DFT results

We ran DFT-r2SCAN on the (01-18) surface of Ba3SrO4 (space group R-3m) and found that its surface energy γ is 0.41 J/m2.
When Ge2NbOF7 (11-1) (space group #7) is calculated with r2SCAN+rVV10 (remark: perhaps lowered by a distortion), the surface energy γ is 0.19 J/m2.
When Cs2Sr3Ti4O11F2 (100) (space group #38) is calculated with r2SCAN+rVV10, the surface energy γ is 0.18 J/m2.
We ran DFT-r2SCAN on NiPt3Si4 (011) (space group #6) (spin polarisation off) and found that its surface energy γ is 1.34 J/m2.